compound	space group	system	functional	calculated largest Eg near the Fermi energy [eV]	calculated energy of the lowest unoccupied state relative to the highest occupied state [eV]
ZnCd5SSe5	No. 6	substitutional Al on the Cd site (site 1 of 5), dopant: Al, 10%	LDA	0.267	0.000